Computed values

At the r²SCAN on r²SCAN+rVV10 geometries level, a surface O atom (bonded to Si, and to Si of the adsorbate; 0.4 Å below the adsorbate-free surface's top heavy atom) beside the adsorbed product of the step O-Si(nPr)(OMe)2* + H2O → O-Si(nPr)(OH)(OMe)* + MeOH (earlier: Si(nPr)(OMe)3 binds at O-H and loses OMe as MeOH) on amorphous SiO2 with 4.1 OH groups/nm² (adsorbate coverage of 0.69 per nm²) (remark: one small patch, and a learned potential made the glass; the surface is metastable, as it has a lower form; the product may have lower forms) shows a ground-state q_Bader(O) of -1.62 e and a Bader charge of O with the core hole (hole charge included) of -0.90 e.
According to r²SCAN with semicore states, a Ga atom (bonded to 4 O at 1.77 to 1.92 Å) in amorphous InGaZnO4 generated with a cooling rate of 270 K/ps (undefected host, quenched structure no. 5) (remark: such values missed their lab check; a learned potential made the glass) has a ⁷¹Ga quadrupole coupling C_Q (eQV_zz/h) of 30.3 MHz.